Calculated properties

[vdW-DF] Ge5Si8C (R3m, no. 160), ε_biax = -2% in the (0001) plane: density of states within about 0.4 eV of the Fermi level = 0.061 states/eV per atom, energy relative to the unstrained cell = 9.488 meV/atom, mean in-plane stress, positive in tension = -3.736 GPa
[HLE17] ZrCrRh2 (Pmmm, no. 47): density of states within about 0.4 eV of the Fermi level = 0.619 states/eV per atom, largest spin moment on one atom = 3.989 μB
[r2SCAN] PdAg2Cu3Sn6 (P3m1, no. 156), ε = +2% along [0001], all other strain components zero: density of states within about 0.4 eV of the Fermi level = 0.355 states/eV per atom, energy relative to the unstrained cell = 3.019 meV/atom, uniaxial stress, positive in tension = 2.573 GPa
[rev-vdW-DF2] In3B3N4P2 (Amm2, no. 38), at 15 GPa: density of states within about 0.4 eV of the Fermi level = 0.235 states/eV per atom
[PBEsol] IrNi12Ga3 (P4/mmm): density of states within about 0.4 eV of the Fermi level = 1.126 states/eV per atom, spin polarisation near the Fermi level = -15.18 %, largest spin moment on one atom = 0.530 μB
[HSE06] Nb8Co4SnSb3 (Cm, no. 8): density of states within about 0.4 eV of the Fermi level = 0.379 states/eV per atom
[r2SCAN] Ta4Ru2NiAl9 (P4mm, no. 99), ε_biax = -1.5% in the (001) plane: density of states within about 0.4 eV of the Fermi level = 0.623 states/eV per atom, energy relative to the unstrained cell = 4.014 meV/atom, mean in-plane stress, positive in tension = -2.890 GPa
[HSE06] Y2AsSb (P-3m1): density of states within about 0.4 eV of the Fermi level = 0.112 states/eV per atom